HSE06 run on elemental silicon, substitutional W (W_{Si}), charge -1, spin 1/2, about D2d symmetry, nucleus: Si with 4 Si at 2.35 to 2.36 Å, 4.52 Å from the atom with the most spin, mean of 8 alike (remark: the isotropic part lacks core polarization) finished: principal ²⁹Si hyperfine value (smallest in size) = 1.22 MHz, principal ²⁹Si hyperfine value (middle in size) = 1.64 MHz, principal ²⁹Si hyperfine value (largest in size) = 1.86 MHz
transition-state theory on rev-vdW-DF2 on r²SCAN+rVV10 geometries run on amorphous TiSi2O6 network, one Ne atom (remark: not checked against measurements; a learned potential made the glass; uncertain by an order of magnitude or more; a real film may be far more permeable) finished: log10 of the permeability in mol/(m s Pa) (dilute gas, 25 °C, median over 5 cells) = -23.1, log10 of the permeability in mol/(m s Pa) (dilute gas, 200 °C, median over 5 cells) = -19.6, log10 of the permeability in mol/(m s Pa) (dilute gas, 400 °C, median over 5 cells) = -17.9, log10 of the permeability in mol/(m s Pa) (dilute gas, 900 °C, median over 5 cells) = -16.1
LC-ωPBE-D3(BJ)/SMD//B3LYP-D4 with no outer waters run on aqueous conversion of [Hf(C4H6NO4)(OH)3(H2O)2] (distorted octahedral, singlet, ligand bound by 1 carboxyl O, protonated at amine N) to [Hf(C4H6NO4)(OH)3(H2O)] (octahedral, singlet, ligand bound by 2 carboxyl O, protonated at amine N), balanced by liquid water; ligand, in any protonation state: L-aspartate (remark: not checked against measurements) finished: standard Gibbs energy change at 25 °C = 4.2 kJ/mol
DD-r²SCAN run on alpha-aluminum(III) oxide, substitutional Ge impurity at the Al site (Ge_{Al}), net spin moment: 1 μB for charge 0, 0 μB for charge -1 (remark: one charge is never the lowest (negative U); such values missed their lab check) finished: vertical emission energy if radiative (electron capture at charge 0) = 1.79 eV, vertical photoionization energy (electron release from charge -1) = 5.50 eV, vertical emission energy if radiative (hole capture at charge -1) = 4.65 eV, vertical photoionization energy (hole release from charge 0) = 8.36 eV